First-principles data

polar orthorhombic (Pca21) Hf0.75Zr0.25O2 with Sr on 3.12% of the cation sites and compensating vacancies on 1.56% of the O sites, σ = 0, one Hf23Zr8SrO63 SQS supercell, coherent polarization reversal with polar/spacer layer exchange | r2SCAN+rVV10 | mean anion displacement relative to the cations 0.534 Å | effective charge per anion over the polarisation reversal path -1.95 e
polar orthorhombic (Pca21) Hf0.5Zr0.5O2 with Sr on 3.12% of the cation sites and compensating vacancies on 1.56% of the O sites, (001) epitaxial film, biaxial strain of -2%, alloy modelled by one Zr16Hf15SrO63 SQS, spatially uniform switching by oxygen transit through the metal planes, via Pbcm | r2SCAN+rVV10 | mean anion displacement relative to the cations 0.674 Å | effective charge per anion over the polarisation reversal path -1.97 e